Calculated properties

Compound & Space group & Method & Minimum distance from W to any other atom [Å] \\
\hline
WGeO4 & P2/c & DFT-r2SCAN & 1.755 \\
WN & C2/m & DFT-PBEsol & 2.066 \\